Calculated properties

crystal & space group & system & method & result \\
\hline
Ca6HfS8 & Fm-3m & - & DFT-LDA & ΔHf -2.22 eV atom⁻¹ \\
La2P & I41/amd & - & HSE & wavenumber of the lowest-lying optical phonon at the Brillouin zone centre (negative if imaginary) 70.85 cm⁻¹ \\
La2YScO8 & Cm & - & r²SCAN & mean atomic volume 13.6 Å³ per atom \\
KBaHgAs & F-43m & - & PET-OMAD-S (machine-learned potential) & longitudinal wave speed cL in a polycrystal 2.879 km/s; transverse sound velocity vt of the polycrystalline aggregate 1.654 km/s; ΘD (elastic) 174.5 K \\
HfZrAuZn & P4mm & - & GGA-PBEsol & elastic stiffness coefficient c13 131.6 GPa; elastic stiffness coefficient c33 148.0 GPa; elastic stiffness coefficient c44 60.75 GPa; Drude ħω_p (rms average over x, y and z) 3.498 eV; ωp (basal plane) 3.736 eV; bare c-axis plasma frequency ωp,c 2.964 eV \\
La2CuZnSi2 & Amm2 & - & GGA-PBEsol & calculated VBM–CBM gap 0.00 eV \\
CsKLi2Te2 & P4mm & - & r²SCAN & calculated VBM–CBM gap 2.67 eV \\
LaRh2NiB & P4/mmm & on the lattice of ScRh2NiB & GGA-PBEsol & calculated VBM–CBM gap 0.00 eV \\